crystal & symmetry & system & method & remark & result \\
\hline
SnAgNi2 & - & (100) slab, ~9 Å thick ({0001} of the parent hexagonal lattice), outermost Sn replaced by Bi & WC & - & N(E) within ~0.2 eV of EF 0.649 states/eV per atom \\
PtCoGe4(11-20) surface & #166 & thickness t = 8.1 Å & r2SCAN & - & N(E) within ~0.2 eV of EF 0.523 states/eV per atom \\
Ti3CN2(001) surface & #63 & thickness t = 8.5 Å & N12 & - & N(E) within ~0.2 eV of EF 0.337 states/eV per atom \\
NiTiGeSi(100) surface & #31 & thickness t = 5.8 Å & r2SCAN & - & N(E) within ~0.2 eV of EF 0.754 states/eV per atom \\
Zn5Rh6B(001) surface & #71 & thickness t = 18.4 Å & r2SCAN & - & N(E) within ~0.2 eV of EF 0.529 states/eV per atom \\
MoGeO2(11-20) surface & #166 & thickness t = 5.6 Å & HSE06 & - & N(E) within ~0.2 eV of EF 0.217 states/eV per atom \\
Ba3Zn4Ge2 & C2/m & (110) surface, 16.5 Å film & r2SCAN+SOC & - & N(E) within ~0.2 eV of EF 0.580 states/eV per atom \\
Pt2KRbO4(010) surface & #38 & thickness t = 4.7 Å & TM & - & N(E) within ~0.2 eV of EF 0.527 states/eV per atom \\
InZr3C(110) surface & #12 & thickness t = 8.4 Å & SG4 & - & N(E) within ~0.2 eV of EF 0.833 states/eV per atom \\
ScTi2N2 & Immm & (010) surface, 6.2 Å film & PBEsol & - & N(E) within ~0.2 eV of EF 0.645 states/eV per atom \\
Pd3Fe(100) surface & #139 & thickness t = 3.8 Å & PBEsol & - & N(E) within ~0.2 eV of EF 0.896 states/eV per atom; DOS spin polarization near EF -64.47 %; highest spin moment of any atom 3.344 μ_B \\
Zr5Zn4Ga & P4/mmm & (110) surface, 4.4 Å film & LDA & - & N(E) within ~0.2 eV of EF 1.298 states/eV per atom \\
Nb10Ge7(10-11) surface & #162 & thickness t = 8.4 Å & HSE12s & - & N(E) within ~0.2 eV of EF 0.372 states/eV per atom \\
TmCo2Ge2 & I4/mmm & (100) surface, 3.9 Å film & PBEsol & doubtful & N(E) within ~0.2 eV of EF 2.593 states/eV per atom \\
InZnZr4(110) surface & #12 & thickness t = 14.5 Å & r2SCAN & - & N(E) within ~0.2 eV of EF 0.656 states/eV per atom \\
ZrRh8Sb2 & Immm & (001) surface, 6.1 Å film & r2SCAN+SOC & - & N(E) within ~0.2 eV of EF 1.213 states/eV per atom \\
NiSi (nickel monosilicide) & - & (001) slab, around 11 angstroms thick, outermost nickel swapped out for platinum & optB88-vdW & - & N(E) within ~0.2 eV of EF 0.352 states/eV per atom \\
WAl & - & (001) film, about 12 Å thick ({100} on the underlying cubic axes), with Cu for the outermost Al & r2SCAN & - & N(E) within ~0.2 eV of EF 1.000 states/eV per atom \\
TlNi2Se2 & #139 & - & PBEsol & - & N(E) within ~0.2 eV of EF 0.946 states/eV per atom \\
Pd2Pt7(0001) surface & #162 & thickness t = 13.5 Å & HISS & - & N(E) within ~0.2 eV of EF 1.119 states/eV per atom \\
Ga4Ca3Si2 & - & (110) slab, approximately 8 Å thick, indexed in the ordered unit cell, with Y on the outermost Ca sites & LDA & - & N(E) within ~0.2 eV of EF 0.376 states/eV per atom \\
YMg2Sr(110) surface & #123 & thickness t = 11.1 Å & TASK & - & N(E) within ~0.2 eV of EF 0.727 states/eV per atom \\
Pt2Co(110) surface & #139 & thickness t = 7.6 Å & PBEsol & - & N(E) within ~0.2 eV of EF 1.207 states/eV per atom; DOS spin polarization near EF -47.34 %; highest spin moment of any atom 2.062 μ_B \\
InAu2Mg3 & #123 & - & LDA & - & N(E) within ~0.2 eV of EF 0.344 states/eV per atom \\
Mg3WN3 & Cmcm & (001) surface, 11.1 Å film & r2SCAN & - & N(E) within ~0.2 eV of EF 0.178 states/eV per atom \\
NbTiSi4(001) surface & #12 & thickness t = 14.3 Å & LDA & - & N(E) within ~0.2 eV of EF 0.467 states/eV per atom \\
MgNbCo2 & - & (110) film, about 9 Å thick & r2SCAN & - & N(E) within ~0.2 eV of EF 0.723 states/eV per atom; DOS spin polarization near EF -12.00 %; highest spin moment of any atom 1.127 μ_B \\
Al2Cu2Ca & #139 & - & MS-B86bl & doubtful & N(E) within ~0.2 eV of EF 0.444 states/eV per atom \\
Al2GaAuLa & #44 & - & HSE06 & - & N(E) within ~0.2 eV of EF 0.211 states/eV per atom \\
HfWSi2C4 & P3m1 & (11-20) surface, 4.8 Å film & r2SCAN+SOC & - & N(E) within ~0.2 eV of EF 0.251 states/eV per atom \\
AgTi3S6 & #148 & - & r2SCAN & - & N(E) within ~0.2 eV of EF 0.442 states/eV per atom \\
Fe4Mn3(100) surface & #107 & thickness t = 3.7 Å & PBEsol & doubtful & N(E) within ~0.2 eV of EF 1.293 states/eV per atom; DOS spin polarization near EF -11.32 %; highest spin moment of any atom 3.006 μ_B \\